DFT results

| formula | space group | functional | result |
|---|---|---|---|
| Pb5SeS4 | C2/m | r2SCAN+rVV10 | electron density of states mass 0.42 m_e; effective density of conduction states at 300 K 6.8e+18 per cm³; distance to the next conduction band 1.26 eV; hole mass 0.16 m_e; hole density of states mass 0.35 m_e; effective density of valence states at 300 K 5.3e+18 per cm³ |
| Na6S2O8IF | Fm-3m | r2SCAN meta-GGA | electron density of states mass 0.48 m_e; effective density of conduction states at 300 K 8.4e+18 per cm³; distance to the next conduction band 2.42 eV; hole density of states mass 34 m_e; effective density of valence states at 300 K 5.1e+21 per cm³; distance to the next valence band 0.00 eV |
| Cs2PtTeSe | Imm2 | r2SCAN+rVV10 | electron density of states mass 2.5 m_e; effective density of conduction states at 300 K 1e+20 per cm³; distance to the next conduction band 1.47 eV; hole mass 1.1 m_e; hole density of states mass 1.1 m_e; effective density of valence states at 300 K 3e+19 per cm³ |
| Be2RaSi2O7 | Pmn21 | r2SCAN meta-GGA | electron density of states mass 0.41 m_e; effective density of conduction states at 300 K 6.5e+18 per cm³; distance to the next conduction band 1.22 eV; hole mass 7.8 m_e; hole density of states mass 15 m_e; effective density of valence states at 300 K 1.4e+21 per cm³ |